Compound; Space group; Functional; Calculated E_gap [eV]
half-Heusler LiMgSb; F-43m; evGW0; 2.08